DFT results

* Pt6GeSi2 (P-6): r²SCAN lattice constant a 6.534 Å, lattice constant c 3.619 Å, density 16.13 g/cm³, mean distance to the nearest neighbour 2.458 Å, mean distance from Si to its 9 nearest neighbours 2.544 Å